First-principles data

According to HSE06+SOC, FeRuP4 in P2/m has a undoped carriers of each sign (600 K) of 1.9e+15 per cm³ and a undoped carriers of each sign (900 K) of 1.6e+17 per cm³.
At the r2SCAN+rVV10 level, CsEr6CI12 in R-3 shows a mean phonon frequency (Cs) of 39 cm-1, a mean phonon frequency (Er) of 104 cm-1, a mean phonon frequency (C) of 268 cm-1 and a mean phonon frequency (I) of 83 cm-1.
According to r2SCAN+rVV10, Ba2Sn3S8 in C2/m (600 K) has a frequency below which heat is carried (50%) of 32 cm-1 and a frequency below which heat is carried (90%) of 92 cm-1.
According to r2SCAN+SOC, p-type conduction in wurtzite MgTe has a Seebeck coefficient at 900 K (doping 1e+18 per cm³) of 700 μV/K, a Seebeck coefficient at 900 K (doping 1e+19 per cm³) of 502 μV/K, a Seebeck coefficient at 900 K (doping 1e+20 per cm³) of 306 μV/K and a Seebeck coefficient at 900 K (doping 1e+21 per cm³) of 131 μV/K.
According to r²SCAN, calcium ferrite-type CaAl2O4 in Pnma has a percent change of axes for 1 percent of volume (a) of 0.38, a percent change of axes for 1 percent of volume (b) of 0.31 and a percent change of axes for 1 percent of volume (c) of 0.31.
According to r²SCAN, full-Heusler Ru2ZrSn (300 K) has a median free path (heat carriers) of 37 nm, a median speed (heat carriers) of 2.3 km/s and a median lifetime (heat carriers) of 16 ps.
According to r²SCAN, CaPd2Al3 in P6/mmm has a highest phonon energy of 47 meV.
According to r2SCAN+U and HSE06, NaMo2(PO4)3 in C2 has a strongest infrared line of 971 cm-1, a strongest infrared line's intensity of 2322 km/mol, a total infrared intensity of 22611 km/mol and a highest polar longitudinal frequency of 1250 cm-1.
According to HSE06+SOC, p-type conduction in Rh2MoO6 in P4_2/mnm has a highest power factor over relaxation time (300 K) of 24 ×10¹⁰ W/(m K² s), a highest power factor over relaxation time (600 K) of 40 ×10¹⁰ W/(m K² s) and a highest power factor over relaxation time (900 K) of 44 ×10¹⁰ W/(m K² s).
According to r²SCAN, RuIn3 in P4_2/mnm (300 K) has a median free path (heat carriers) of 50 nm, a median speed (heat carriers) of 2.1 km/s and a median lifetime (heat carriers) of 22 ps.
At the r2SCAN+SOC level, n-type carriers in Cu2MoO4 in Fd-3m (remark: The undoped crystal's own electrons and holes change the coefficient by 10 μV/K or more up to 10¹⁹ per cm³ at 900 K, and the second set's often at heavier doping and lower temperature too. Those values hang on the gap, and on giving electrons and holes the same relaxation time. r2SCAN usually makes a gap too narrow. HSE06 gives these bands a gap of 1.94 eV) shows a Seebeck coefficient at 600 K (doping 1e+18 per cm³) of -822 μV/K, a Seebeck coefficient at 600 K (doping 1e+19 per cm³) of -630 μV/K, a Seebeck coefficient at 600 K (doping 1e+20 per cm³) of -433 μV/K and a Seebeck coefficient at 600 K (doping 1e+21 per cm³) of -243 μV/K.
At the r²SCAN level, skutterudite LaFe4As12 shows a net magnetic moment of 0.1 μB per atom. Experiment gives it a saturation moment per atom of 0.0071 μB (filled skutterudite, polycrystal).
According to r²SCAN, BiRuTe in P2_1/c (300 K) has a frequency below which heat is carried (50%) of 46 cm-1 and a frequency below which heat is carried (90%) of 91 cm-1.
According to r²SCAN, Zn3GaRhO6 in R3m (at 600 K) has a median speed (heat carriers along the worst direction) of 2.5 km/s and a median lifetime (heat carriers along the worst direction) of 20 ps.
According to r²SCAN, ordered PbZr0.8Ti0.2O3 in Cm has a strongest Raman line of 153 cm-1, a strongest Raman line percent of area of 12, a strongest Raman line efficiency of 200 ×10⁻⁹ per cm per sr, a total Raman efficiency of 1600 ×10⁻⁹ per cm per sr and a mean electronic permittivity of 5.54.
According to HSE06+SOC, p-type conduction in Sr2PN3 in Cmce has a highest power factor over relaxation time (with a coefficient of at least 100 microvolt per K, 300 K) of 10 ×10¹⁰ W/(m K² s).
At the r2SCAN+SOC level, n-type carriers in AgGa5Te8 in C2 (remark: The undoped crystal's own electrons and holes change the coefficient by 10 μV/K or more up to 10¹⁹ per cm³ at 600 K and up to 10¹⁹ at 900 K, and the second set's often at heavier doping and lower temperature too. Those values hang on the gap, and on giving electrons and holes the same relaxation time. r2SCAN usually makes a gap too narrow. HSE06 gives these bands a gap of 0.56 eV) shows a Seebeck coefficient at 600 K (doping 1e+18 per cm³) of -185 μV/K, a Seebeck coefficient at 600 K (doping 1e+19 per cm³) of -212 μV/K and a Seebeck coefficient at 600 K (doping 1e+20 per cm³) of -101 μV/K.
According to HSE06+SOC, holes in TiFeRhAl in F-43m has a Seebeck coefficient at 600 K (doping 1e+18 per cm³) of 604 μV/K, a Seebeck coefficient at 600 K (doping 1e+19 per cm³) of 407 μV/K, a Seebeck coefficient at 600 K (doping 1e+20 per cm³) of 218 μV/K and a Seebeck coefficient at 600 K (doping 1e+21 per cm³) of 77 μV/K.
According to r²SCAN, MnCu7 in Fm-3m (600 K) has a median free path (heat carriers) of 2.9 nm, a median speed (heat carriers) of 2.3 km/s and a median lifetime (heat carriers) of 1.3 ps.
According to r²SCAN, Na2UTeO7 in Ama2 has an isochoric specific heat at 298 K of 0.409 J/(g K).
According to r2SCAN+SOC, p-type conduction in BeAs2 in C2/c (remark: The undoped crystal's own electrons and holes change the coefficient by 10 μV/K or more up to 10¹⁸ per cm³ at 600 K and up to 10¹⁹ at 900 K, and the second set's often at heavier doping and lower temperature too. Those values hang on the gap, and on giving electrons and holes the same relaxation time. r2SCAN usually makes a gap too narrow. HSE06 gives these bands a gap of 0.92 eV) has a highest power factor over relaxation time (300 K) of 8.3 ×10¹⁰ W/(m K² s), a highest power factor over relaxation time (600 K) of 28 ×10¹⁰ W/(m K² s) and a highest power factor over relaxation time (900 K) of 51 ×10¹⁰ W/(m K² s).
At the r2SCAN+U level, GdCrO3 in Pnma (600 K) shows a median free path (heat carriers) of 43 nm, a median speed (heat carriers) of 3.1 km/s and a median lifetime (heat carriers) of 11 ps.
At the r2SCAN+SOC level, holes in ZnTe in F-43m shows a Seebeck coefficient at 300 K (doping 1e+18 per cm³) of 452 μV/K, a Seebeck coefficient at 300 K (doping 1e+19 per cm³) of 258 μV/K, a Seebeck coefficient at 300 K (doping 1e+20 per cm³) of 98 μV/K and a Seebeck coefficient at 300 K (doping 1e+21 per cm³) of 30 μV/K.
At the HSE06+SOC level, p-type conduction in TaVO5 in Pnma shows a Seebeck coefficient at 300 K (doping 1e+18 per cm³) of 689 μV/K, a Seebeck coefficient at 300 K (doping 1e+19 per cm³) of 490 μV/K, a Seebeck coefficient at 300 K (doping 1e+20 per cm³) of 293 μV/K and a Seebeck coefficient at 300 K (doping 1e+21 per cm³) of 104 μV/K.